DFT results

## (110)-oriented tetragonal Nb₂SiC surface in P4/mmm, d_slab = 4.8 Å
optB88-vdW results
density of states within about 0.2 eV of the Fermi level: 0.533 states/eV per atom

## MnSe in P63/mmc, (10-10) surface, 13.1 Å film
WC results
remark: not the ground state
density of states within about 0.2 eV of the Fermi level: 0.642 states/eV per atom
spin polarisation near the Fermi level: 10.04 %
largest spin moment on one atom: 3.762 μB